According to r²SCAN+U, Cr4Ti5Si3O20 (C2) has a density of 3.83 g/cm³ and an energy above competing phases of 39 meV/atom.